Calculated properties

## Ba2Y3Si2O8F5 in Pba2
r²SCAN results
barium phonon band centre: 100 1/cm
yttrium phonon band centre: 197 1/cm
silicon phonon band centre: 593 1/cm
oxygen phonon band centre: 471 1/cm
fluorine phonon band centre: 256 1/cm

## tetragonal BiGaNi2Ti2 in #122
r²SCAN results
highest polar LO phonon frequency: 307 1/cm

## triclinic PdS6Ti2 in #2, at a temperature of 300 K
r²SCAN+rVV10 results
frequency at 50% cumulative lattice thermal conductivity: 64 1/cm
frequency at 90% cumulative lattice thermal conductivity: 201 1/cm

## Ag2AlF5 in Immm
r²SCAN results
average self-force constant of Ag: 64 N/m
average self-force constant of Al: 371 N/m
average self-force constant of F: 131 N/m